formula	space group	case	method	remark	substitution energy [eV]
BaMnAl₃	Pm-3m	substitutional Ca impurity at the Ba site (Ca_Ba), substituted fraction x = 1/8	PET-MAD-S 1.6 (machine-learned potential)	-	0.13
wurtzite boron phosphide	-	substitutional Sb impurity at the P site (Sb_P), substituted fraction x = 1/36	PBEsol	-	2.55
NiAgCu2	P4/mmm	Fe substituting for Ni, 1 in 8	PET-OMat-S (machine-learned potential)	-	0.43
Ni6BSi2	P31m	Ga substituting for Si, 1 in 6	r2SCAN	-	0.74
Bi3SbS3Te3	Cm	I substituting for S (next to 3 Bi), 1 in 9	HSE06+D3(BJ)	-	0.19
InGa₃As₄	P3m1	substitutional Si impurity at the In site (Si_In), substituted fraction x = 1/4	PBEsol	doubtful	0.63
La₈As₄PSe₃	R-3m	substitutional Y impurity at the La site (Y_La) (next to 3 As and 3 Se), substituted fraction x = 1/16	mBEEF	doubtful: it includes the strain energy of another functional's geometry	0.26
Ag₃NO₃Se	R3c	substitutional Bi impurity at the Se site (Bi_Se), substituted fraction x = 1/4	LDA	doubtful: it includes the strain energy of another functional's geometry	1.02